## RhPtSi (space group F-43m)
r2SCAN results
volume per atom: 14.8 A^3/atom

## monoclinic La<sub>8</sub>CoIrPd<sub>2</sub> (space group P2/m)
r2SCAN results
volume per atom: 31.7 A^3/atom